Calculations on CF2 adsorbed on TiN(111), with a full layer of F in the places of the next N (coverage 1.08 per nm², intact) with rev-vdW-DF2 (remark: an idealized termination; a bond of the surface opens) yield a closest bonding distance of adsorbate C to surface Ti of 2.16 Å.